Simulation summary

α-cristobalite SiO<sub>2</sub>(101) slab bearing 4.9 single silanols (≡Si-OH) per square nanometer of surface, band of the rock of CH3 bonded to Si (the higher in wavenumber of 2 such; 2 modes per cell) at the reacting site after the step O-H* + SiMe2(NMe2)2 → O-SiMe2(NMe2)* + HNMe2, 1.6 nm² surface cell by r2SCAN+rVV10 (remark: not checked against measurements; the product may have lower forms) -> infrared intensity (per cell, field normal to the surface) 25 km/mol